Simulation summary

At the r2SCAN-D4//ωB97X-D3(BJ) level, gas-phase negative ion formation via e⁻ + AlH2F → AlH2⁻ + F (remark: not checked against measurements) shows a thermochemical threshold energy at 0 K of 5.72 eV.